DFT results

Compound	Symmetry	Method	Bulk modulus [GPa]	experimental value
Ca2 Cl1 F2 K2 N1	R-3m, rhombohedral	r²SCAN	49	-
Co3 Ru1	P-6m2, hexagonal	r²SCAN	241	-
F2 Na1 O4 S1 V1	P2_1/c, monoclinic	r2SCAN+U	29	-
cubic ZrOS	-	r2SCAN+rVV10	147	-
Co3Ni4Pd	R-3m	r²SCAN	207	-
CoRhGe	Cmcm	r²SCAN	197	-
Pd1 Si1 Sr1	P2_13, cubic	r²SCAN	75	-
Mn2 O4 Si1	R-3, rhombohedral	r²SCAN	114	Mn2 O4 Si1 (olivine, Pnma): bulk modulus 128 GPa (single crystal, 298 K, adiabatic)
B1 C1 W1	Pnma, orthorhombic	r²SCAN	360	-
Tl2Re3Cl18	P1	r2SCAN+rVV10	15	-
Cu3Mo2O9	P-1	r2SCAN+U	40	-
MgBe2H6	C2/c	r²SCAN	34	-